{"compound": "Ta2NbVN4", "space_group": "#187", "system": "Mo incorporated on the vanadium sublattice, 1 out of 4", "method": "r2SCAN", "energy of substitution [eV]": 1.38}
{"compound": "Nb3Au", "space_group": "#123", "system": "Ag incorporated on the Au sublattice, 1 out of 8", "method": "PBEsol", "energy of substitution [eV]": 0.92}
{"compound": "Zr5Ru", "space_group": "P4/mmm", "system": "Y substituting for Zr (site 3 of 3), 1 in 20", "method": "PET-MAD-S 1.6 (machine-learned potential)", "energy of substitution [eV]": 0.33}
{"compound": "Sr2MnNi3Ge4", "space_group": "#21", "system": "Fe incorporated on the Ni sublattice (5-fold site), 1 out of 9", "method": "PET-OMat-S (machine-learned potential)", "energy of substitution [eV]": 0.97}
{"compound": "Y2CrMoCSi2", "space_group": "#8", "system": "Mn incorporated on the Cr sublattice, 1 out of 4", "method": "r2SCAN", "energy of substitution [eV]": -0.34}
{"compound": "SrCa2WN4", "space_group": "#31", "system": "Ba incorporated on the Sr sublattice, 1 out of 4", "method": "MACE-MPA-0 (machine-learned potential)", "energy of substitution [eV]": 0.34}
{"compound": "Hg3Zn5Te8", "space_group": "Cm", "system": "Cu substituting for Zn (site 3 of 4), 1 in 10", "method": "r2SCAN+SOC", "remark": "doubtful: it includes the strain energy of another functional's geometry", "energy of substitution [eV]": 1.02}
{"compound": "tetragonal Cu2CdGeSe4", "system": "Sb incorporated on the Ge sublattice, 1 out of 4", "method": "HSE06", "remark": "doubtful: it includes the strain energy of another functional's geometry", "energy of substitution [eV]": 1.39}
{"compound": "thortveitite (Sc2Si2O7)", "system": "Bi incorporated on the Si sublattice, 1 out of 8", "method": "r2SCAN", "energy of substitution [eV]": 8.61}
{"compound": "Pt3In7", "space_group": "#229", "system": "Bi incorporated on the In sublattice (4-fold site), 1 out of 28", "method": "r2SCAN", "energy of substitution [eV]": 1.00}
{"compound": "ordered W0.5Mo0.5AlN2", "space_group": "#156", "system": "B incorporated on the N sublattice (next to 4 Al), 1 out of 16", "method": "PET-OMat-S+D3(BJ) (machine-learned potential)", "energy of substitution [eV]": 6.99}
{"compound": "scheelite-type ScVO4", "space_group": "#88", "system": "Sb incorporated on the Sc sublattice, 1 out of 4", "method": "OFR2", "remark": "doubtful: it includes the strain energy of another functional's geometry", "energy of substitution [eV]": 6.57}
{"compound": "CaHfCu4Al2", "space_group": "#187", "system": "W incorporated on the Hf sublattice, 1 out of 4", "method": "PBEsol", "energy of substitution [eV]": 2.09}
{"compound": "CdAl2S3Se", "space_group": "#1", "system": "Cl incorporated on the Se sublattice, 1 out of 5", "method": "r2SCAN+D4", "remark": "doubtful: it includes the strain energy of another functional's geometry", "energy of substitution [eV]": 1.32}
{"compound": "MnFe4B2P", "space_group": "#69", "system": "Cr incorporated on the Mn sublattice, 1 out of 4", "method": "r2SCAN", "remark": "doubtful", "energy of substitution [eV]": 0.45}
{"compound": "HfIrCu4", "space_group": "#216", "system": "Sc incorporated on the Hf sublattice, 1 out of 4", "method": "PBEsol", "energy of substitution [eV]": 0.29}
{"compound": "TiTa6Nb2", "space_group": "#164", "system": "Mo incorporated on the Nb sublattice, 1 out of 8", "method": "HSE06", "energy of substitution [eV]": -0.33}
{"compound": "BaNi3Ge2", "space_group": "#194", "system": "In incorporated on the Ge sublattice, 1 out of 12", "method": "r2SCAN+SOC", "remark": "doubtful: it includes the strain energy of another functional's geometry", "energy of substitution [eV]": 0.84}
{"compound": "MoN", "space_group": "#159", "system": "Zn incorporated on the Mo sublattice (site 1 of 2), 1 out of 24", "method": "HSE06", "remark": "doubtful: the cells may differ in a second way, such as a distortion that only some of them made, so their differences needn't come from the stated change", "energy of substitution [eV]": 1.95}
{"compound": "stannite Cu2ZnSiTe4", "system": "Se incorporated on the Zn sublattice, 1 out of 4", "method": "r2SCAN", "remark": "doubtful", "energy of substitution [eV]": 2.18}
{"compound": "TiMo5IrAg", "space_group": "#25", "system": "Cd incorporated on the Ag sublattice, 1 out of 4", "method": "r2SCAN", "energy of substitution [eV]": -0.15}
{"compound": "LiNbO3-type ZnSnO3", "system": "Be incorporated on the Zn sublattice, 1 out of 8", "method": "HSE06", "remark": "doubtful: it includes the strain energy of another functional's geometry", "energy of substitution [eV]": -1.56}
{"compound": "Cu2ZnSnO4", "space_group": "Pmm2", "system": "Mg substituting for Cu (site 1 of 2), 1 in 8", "method": "SevenNet-l3i5 (machine-learned potential)", "remark": "doubtful: it includes the strain energy of another functional's geometry", "energy of substitution [eV]": -3.56}
{"compound": "ordered BeSn0.5Ge0.5P2", "space_group": "#82", "system": "Pb incorporated on the Ge sublattice, 1 out of 4", "method": "LDA", "remark": "doubtful: it includes the strain energy of another functional's geometry", "energy of substitution [eV]": 1.13}